{"formula": "Ag1 I6 La1 Na2", "sg": "R3, #146", "xc": "WC", "remark": "doubtful", "orientationally averaged effective hole mass (harmonic average) [m_0]": 2.100}
{"formula": "BaCaAg2AsP", "sg": "C2/m", "xc": "HISS+SOC", "orientationally averaged effective hole mass (harmonic average) [m_0]": 0.126, "mixing energy relative to BaCaAg2As2 and BaCaAg2P2 in the P-3m1 structure [meV per atom]": 1.931}
{"formula": "La1 Lu1 Nb2 S8", "sg": "I-4, #82", "xc": "r2SCAN", "orientationally averaged effective hole mass (harmonic average) [m_0]": 0.961, "max. Γ phonon freq. (computed cell) [cm-1]": 419.0}
{"formula": "Bi1 Ga1 O3", "sg": "Cm, #8", "xc": "MGGAC", "orientationally averaged effective hole mass (harmonic average) [m_0]": 0.994}
{"formula": "Au3 Bi2 H3 La3 Sb1", "sg": "R3, #146", "xc": "revTPSS", "remark": "doubtful: the gap is so narrow that the bands may be inverted", "orientationally averaged effective hole mass (harmonic average) [m_0]": 0.121}
{"formula": "Ba1 O8 P2 Ti1", "sg": "P-3m1, #164", "xc": "r2SCAN+D3(BJ)", "remark": "doubtful", "orientationally averaged effective hole mass (harmonic average) [m_0]": 2.215}
{"formula": "AuSeO3", "sg": "P-1", "xc": "BEEF-vdW", "remark": "doubtful: it relaxed to a cell whose proportions differ from the given one's by over 8%", "orientationally averaged effective hole mass (harmonic average) [m_0]": 1.077}
{"formula": "K6 O1 Te2", "sg": "Fm-3m, #225", "xc": "N12", "orientationally averaged effective hole mass (harmonic average) [m_0]": 0.684}
{"formula": "Be1 Cd2 Mg1 Se3 Te1", "sg": "Cm, #8", "xc": "r2SCAN", "orientationally averaged effective hole mass (harmonic average) [m_0]": 0.390, "max. Γ phonon freq. (computed cell) [cm-1]": 421.0, "mixing energy relative to BeMgCd2Te4 and BeMgCd2Se4 in the P-42m structure [meV per atom]": 15.47}
{"formula": "F6 In1 Th1 Tl1", "sg": "P-6, #174", "xc": "r2SCAN", "orientationally averaged effective hole mass (harmonic average) [m_0]": 1.414, "max. Γ phonon freq. (computed cell) [cm-1]": 440.9}
{"formula": "O8 Si1 Ti1 Zr2", "sg": "Imm2, #44", "xc": "r2SCAN", "orientationally averaged effective hole mass (harmonic average) [m_0]": 1.761}
{"formula": "AlSi2HS", "sg": "P3m1", "xc": "r2SCAN+rVV10", "remark": "doubtful", "orientationally averaged effective hole mass (harmonic average) [m_0]": 0.291}